Simulation summary

1. SiGeC2 in P-4m2: LDA SiC–GeC mixing energy (F$\bar{4}$3m endmembers as reference) 6.133 meV atom⁻¹